Simulation summary

The (010) surface of Al2Si2O7 [C2/m] (12.2 Å film) was studied in DFT (LDA), where its γ_surf equals 1.80 J/m².
Within DFT (r2SCAN), the N_S defect (2-fold site) in monoclinic ordered In0.5Al0.5S [C2/m] (1 out of 16) is found to have a density of states N(E) averaged over approximately E_F ± 0.4 eV of 0.088 states/eV per atom.